Calculated properties

| Crystal | Case | Theory | Remark | Result |
|---|---|---|---|---|
| ZnO | Ca migration by the vacancy mechanism, wurtzite, on Zn's site, paired with a vacancy of Zn, charge -2 | RPA+ on HSE06's orbitals | this method missed its lab check | migration energy within the (0 0 1) plane 1.29 eV |
| fluorite-type calcium difluoride | vacancy-mediated Ca self-diffusion, charge state -2 | RPA+ on r2SCAN's orbitals | not checked against measurements | activation energy for one nearest-neighbor hop (3.85 Å) 2.31 eV |